First-principles data

With DFT-r2SCAN, we obtain for Ca₂Zn₂Ge₃ (Cmcm, orthorhombic) an EFG tensor eigenvalue V_zz for Zn of -2.23 ×10²¹ V/m², an asymmetry parameter of the electric field gradient at Zn of 0.68, a modulus of the zinc nuclear quadrupole coupling e²Qq/h of 6.57 MHz and a highest zero-field quadrupole resonance frequency of the Zn nuclei of 1.83 MHz.

With DFT-r2SCAN, we obtain for VAl28 (I-43m) an EFG tensor eigenvalue V_zz for V of 0.00 ×10²¹ V/m².

Calculations on Cu₁₂Sb₃AsS₁₆ (Amm2, orthorhombic) with DFT-r2SCAN yield an EFG tensor eigenvalue V_zz for As of -0.47 ×10²¹ V/m², an asymmetry parameter of the electric field gradient at As of 0.74, a modulus of the arsenic nuclear quadrupole coupling e²Qq/h of 3.51 MHz and a highest zero-field quadrupole resonance frequency of the As nuclei of 1.91 MHz.

Calculations on Ti₂TaMo₃ (Cmmm, orthorhombic) with DFT-r2SCAN yield an EFG tensor eigenvalue V_zz for Ti of -0.30 ×10²¹ V/m², an asymmetry parameter of the electric field gradient at Ti of 0.68, a modulus of the titanium nuclear quadrupole coupling e²Qq/h of 1.81 MHz, a highest zero-field quadrupole resonance frequency of the Ti nuclei of 0.368 MHz, an EFG tensor eigenvalue V_zz for Ta of -3.32 ×10²¹ V/m² and an asymmetry parameter of the electric field gradient at Ta of 0.38.

Calculations on TaRhP (Pnma, orthorhombic) with DFT-r2SCAN yield an EFG tensor eigenvalue V_zz for P of 1.27 ×10²¹ V/m² and an asymmetry parameter of the electric field gradient at P of 0.43.

Calculations on Y₂CoAl (P4/mmm, tetragonal) with DFT-r2SCAN yield an EFG tensor eigenvalue V_zz for Al of -1.12 ×10²¹ V/m², an asymmetry parameter of the electric field gradient at Al of 0.00, a modulus of the aluminum nuclear quadrupole coupling e²Qq/h of 3.98 MHz and a highest zero-field quadrupole resonance frequency of the Al nuclei of 1.19 MHz.

Calculations on Fr₂H₂Se (C2/c, monoclinic) with r2SCAN+rVV10 yield an EFG tensor eigenvalue V_zz for Fr of 3.14 ×10²¹ V/m², an asymmetry parameter of the electric field gradient at Fr of 0.29, an EFG tensor eigenvalue V_zz for H of 3.11 ×10²¹ V/m², an asymmetry parameter of the electric field gradient at H of 0.00, a modulus of the hydrogen nuclear quadrupole coupling e²Qq/h of 0.215 MHz and a highest zero-field quadrupole resonance frequency of the H nuclei of 0.161 MHz.

With DFT-r2SCAN, we obtain for Sr2Pd3As5 (Ibam) an EFG tensor eigenvalue V_zz for Sr of 3.09 ×10²¹ V/m², an asymmetry parameter of the electric field gradient at Sr of 0.76, a modulus of the strontium nuclear quadrupole coupling e²Qq/h of 22.8 MHz and a highest zero-field quadrupole resonance frequency of the Sr nuclei of 3.61 MHz.

Calculations on PdIrF6 (R-3) with DFT-r2SCAN yield an EFG tensor eigenvalue V_zz for F of 18.2 ×10²¹ V/m² and an asymmetry parameter of the electric field gradient at F of 0.31.

With r2SCAN+rVV10, we obtain for C₆H₆CrN₄S₂ (P2₁2₁2₁, orthorhombic) an EFG tensor eigenvalue V_zz for Cr of 0.54 ×10²¹ V/m², an asymmetry parameter of the electric field gradient at Cr of 0.69, a modulus of the chromium nuclear quadrupole coupling e²Qq/h of 1.96 MHz and a highest zero-field quadrupole resonance frequency of the Cr nuclei of 1.05 MHz.

With DFT-r2SCAN, we obtain for Na₃Mn₂ZrSe₆ (C2/m, monoclinic) an EFG tensor eigenvalue V_zz for Mn of 0.63 ×10²¹ V/m², an asymmetry parameter of the electric field gradient at Mn of 0.03, a modulus of the manganese nuclear quadrupole coupling e²Qq/h of 5.01 MHz, a highest zero-field quadrupole resonance frequency of the Mn nuclei of 1.50 MHz, an EFG tensor eigenvalue V_zz for Zr of 2.78 ×10²¹ V/m² and an asymmetry parameter of the electric field gradient at Zr of 0.09.

Calculations on SrZnGa2Ge (Imm2) with DFT-r2SCAN yield an EFG tensor eigenvalue V_zz for Sr of 2.11 ×10²¹ V/m², an asymmetry parameter of the electric field gradient at Sr of 0.33, a modulus of the strontium nuclear quadrupole coupling e²Qq/h of 15.6 MHz, a highest zero-field quadrupole resonance frequency of the Sr nuclei of 2.57 MHz, an EFG tensor eigenvalue V_zz for Zn of -3.03 ×10²¹ V/m² and an asymmetry parameter of the electric field gradient at Zn of 0.46.

Calculations on CuGa (Pnma) with DFT-r2SCAN yield an EFG tensor eigenvalue V_zz for Cu of -2.04 ×10²¹ V/m², an asymmetry parameter of the electric field gradient at Cu of 0.80, a modulus of the copper nuclear quadrupole coupling e²Qq/h of 10.9 MHz, a highest zero-field quadrupole resonance frequency of the Cu nuclei of 5.98 MHz, an EFG tensor eigenvalue V_zz for Ga of -5.65 ×10²¹ V/m² and an asymmetry parameter of the electric field gradient at Ga of 0.26.

With DFT-r2SCAN, we obtain for ZrSn(BO₃)₂ (R-3, rhombohedral) an EFG tensor eigenvalue V_zz for Zr of -1.89 ×10²¹ V/m², an asymmetry parameter of the electric field gradient at Zr of 0.00, a modulus of the zirconium nuclear quadrupole coupling e²Qq/h of 8.03 MHz, a highest zero-field quadrupole resonance frequency of the Zr nuclei of 2.41 MHz, an EFG tensor eigenvalue V_zz for Sn of -2.40 ×10²¹ V/m² and an asymmetry parameter of the electric field gradient at Sn of 0.00.

Calculations on Ti₂RhN (R-3m, rhombohedral) with DFT-r2SCAN yield an EFG tensor eigenvalue V_zz for N of 0.08 ×10²¹ V/m², an asymmetry parameter of the electric field gradient at N of 0.00, a modulus of the nitrogen nuclear quadrupole coupling e²Qq/h of 0.038 MHz and a highest zero-field quadrupole resonance frequency of the N nuclei of 0.029 MHz.

With r2SCAN+rVV10, we obtain for BaSe3 (Pc) an EFG tensor eigenvalue V_zz for Ba of -5.13 ×10²¹ V/m², an asymmetry parameter of the electric field gradient at Ba of 0.68, a modulus of the barium nuclear quadrupole coupling e²Qq/h of 29.3 MHz and a highest zero-field quadrupole resonance frequency of the Ba nuclei of 15.7 MHz.

Calculations on Na₂BaMn(PO₄)₂ (P-3m1, trigonal) with r2SCAN+U yield an EFG tensor eigenvalue V_zz for Na of -0.23 ×10²¹ V/m², an asymmetry parameter of the electric field gradient at Na of 0.00, a modulus of the sodium nuclear quadrupole coupling e²Qq/h of 0.571 MHz, a highest zero-field quadrupole resonance frequency of the Na nuclei of 0.285 MHz, an EFG tensor eigenvalue V_zz for Ba of -13.1 ×10²¹ V/m² and an asymmetry parameter of the electric field gradient at Ba of 0.00.

Calculations on K₂Li₂ThS₄ (C2/m, monoclinic) with DFT-r2SCAN yield an EFG tensor eigenvalue V_zz for K of -0.44 ×10²¹ V/m², an asymmetry parameter of the electric field gradient at K of 0.76, a modulus of the potassium nuclear quadrupole coupling e²Qq/h of 0.636 MHz, a highest zero-field quadrupole resonance frequency of the K nuclei of 0.347 MHz, an EFG tensor eigenvalue V_zz for Li of 0.04 ×10²¹ V/m² and an asymmetry parameter of the electric field gradient at Li of 0.88.

With r2SCAN+rVV10, we obtain for Ba₃ScAs₃ (P2₁/c, monoclinic) an EFG tensor eigenvalue V_zz for Sc of 2.44 ×10²¹ V/m², an asymmetry parameter of the electric field gradient at Sc of 0.22, a modulus of the scandium nuclear quadrupole coupling e²Qq/h of 13.0 MHz and a highest zero-field quadrupole resonance frequency of the Sc nuclei of 2.77 MHz.

With DFT-r2SCAN, we obtain for Sc₅Co₅Ga (Cmcm, orthorhombic) an EFG tensor eigenvalue V_zz for Ga of 11.5 ×10²¹ V/m², an asymmetry parameter of the electric field gradient at Ga of 0.77, a modulus of the gallium nuclear quadrupole coupling e²Qq/h of 47.5 MHz and a highest zero-field quadrupole resonance frequency of the Ga nuclei of 26.0 MHz.

With r2SCAN+rVV10, we obtain for ZrTi₂Se₆ (C2/m, monoclinic) an EFG tensor eigenvalue V_zz for Zr of -3.29 ×10²¹ V/m², an asymmetry parameter of the electric field gradient at Zr of 0.35, a modulus of the zirconium nuclear quadrupole coupling e²Qq/h of 14.0 MHz, a highest zero-field quadrupole resonance frequency of the Zr nuclei of 4.11 MHz, an EFG tensor eigenvalue V_zz for Ti of -1.95 ×10²¹ V/m² and an asymmetry parameter of the electric field gradient at Ti of 0.11.

With DFT-r2SCAN, we obtain for ScTiIrO₆ (P-31c, trigonal) an EFG tensor eigenvalue V_zz for Sc of -1.00 ×10²¹ V/m², an asymmetry parameter of the electric field gradient at Sc of 0.00, a modulus of the scandium nuclear quadrupole coupling e²Qq/h of 5.31 MHz, a highest zero-field quadrupole resonance frequency of the Sc nuclei of 1.14 MHz, an EFG tensor eigenvalue V_zz for Ti of 0.87 ×10²¹ V/m² and an asymmetry parameter of the electric field gradient at Ti of 0.00.

With r2SCAN+U, we obtain for Rb₂V₄O₉ (P4₂/m, tetragonal) an EFG tensor eigenvalue V_zz for Rb of 0.78 ×10²¹ V/m², an asymmetry parameter of the electric field gradient at Rb of 0.40, a modulus of the rubidium nuclear quadrupole coupling e²Qq/h of 2.53 MHz, a highest zero-field quadrupole resonance frequency of the Rb nuclei of 1.30 MHz, an EFG tensor eigenvalue V_zz for V of 7.08 ×10²¹ V/m² and an asymmetry parameter of the electric field gradient at V of 0.14.

Calculations on K₂Y₂HfTe₆ (C2/m, monoclinic) with r2SCAN+rVV10 yield an EFG tensor eigenvalue V_zz for Hf of -4.14 ×10²¹ V/m², an asymmetry parameter of the electric field gradient at Hf of 0.58, a modulus of the hafnium nuclear quadrupole coupling e²Qq/h of 337 MHz and a highest zero-field quadrupole resonance frequency of the Hf nuclei of 69.8 MHz.